Compound  Space group  Method  m_e* (2° from [100]) [m₀]  Effective electron mass at 2° to the ab-plane normal [m₀]  Electron mass parallel to the b-axis [m₀]
monoclinic Cs6Br3Cl2  C2/m  r2SCAN+rVV10  1.1  1.9  2.5